First-principles data

An O atom (bonded to 2 Ga and 1 Zn; 2.32 Å from the defect) at interstitial H (charge +1; as a hydroxyl; nearest metals Ga at 2.4 Å, Ga at 2.5 Å, Zn at 2.7 Å, Ga at 3.0 Å and Ga at 3.1 Å) in amorphous InGaZnO4 was studied in HSE06 on r²SCAN geometries (remark: such values missed their lab check; a learned potential made the glass), where its nuclear quadrupole coupling constant C_Q of ¹⁷O equals 5.84 MHz.